Computed values

With DFT (r2SCAN), we obtain for Cs3F6Np (C2/m, monoclinic) a theoretical minimum direct band gap of 0.99 eV and a theoretical band-gap energy (incl. SOC) of 0.67 eV.

Calculations on CaK2MgP2 (Ibam, orthorhombic) with r2SCAN+rVV10 yield a theoretical minimum direct band gap of 2.33 eV.

Calculations on As2FeKO7 (P-1, triclinic) with hybrid DFT (HSE06) yield a theoretical minimum direct band gap of 4.18 eV.

With hybrid DFT (HSE06), we obtain for Be2Cl6KLi (R-3, rhombohedral) a theoretical minimum direct band gap of 7.30 eV and a theoretical band-gap energy (incl. SOC) of 7.26 eV.

Calculations on DyHoO2Te (P21/m, monoclinic) with hybrid DFT (HSE06) (remark: 4f levels left out) yield a theoretical minimum direct band gap of 3.19 eV, a theoretical band-gap energy (incl. SOC) of 2.53 eV and a theoretical spin-orbit-corrected direct band-gap energy of 3.10 eV.

With hybrid DFT (HSE06), we obtain for INa6O5Sb (F-43m, cubic) a theoretical minimum direct band gap of 2.96 eV, a theoretical band-gap energy (incl. SOC) of 2.90 eV and a theoretical spin-orbit-corrected direct band-gap energy of 2.93 eV.

Calculations on C9H11NO5S (P21, monoclinic) with hybrid DFT (HSE06) yield a theoretical minimum direct band gap of 5.44 eV and a theoretical band-gap energy (incl. SOC) of 5.42 eV.

With hybrid DFT (HSE06), we obtain for LaO3V (Imma, orthorhombic) a theoretical minimum direct band gap of 2.72 eV.

Calculations on Br2IInMn (P21/m, monoclinic) with hybrid DFT (HSE06) yield a theoretical minimum direct band gap of 2.60 eV and a theoretical band-gap energy (incl. SOC) of 2.18 eV.

With hybrid DFT (HSE06), we obtain for Eu2Mo3O12 (C2/c, monoclinic) a theoretical minimum direct band gap of 3.13 eV.

With hybrid DFT (HSE06), we obtain for Ba3C3N3Rh (P63/m, hexagonal) a theoretical minimum direct band gap of 1.54 eV and a theoretical band-gap energy (incl. SOC) of 0.96 eV.

Calculations on Cs4Cu3F10 (C2, monoclinic) with hybrid DFT (HSE06) yield a theoretical minimum direct band gap of 4.45 eV.

With r2SCAN+U, we obtain for AgCuF3 (P63/mmc) a theoretical minimum direct band gap of 1.15 eV.

With hybrid DFT (HSE06), we obtain for BiCu2O6P (Pnma, orthorhombic) a theoretical minimum direct band gap of 3.69 eV and a theoretical band-gap energy (incl. SOC) of 3.62 eV.

With hybrid DFT (HSE06), we obtain for Cs2F12PbV3 (C2/m, monoclinic) a theoretical minimum direct band gap of 1.01 eV and a theoretical band-gap energy (incl. SOC) of 1.01 eV.

With hybrid DFT (HSE06), we obtain for As2CsNpO8 (P-3, trigonal) a theoretical minimum direct band gap of 3.24 eV.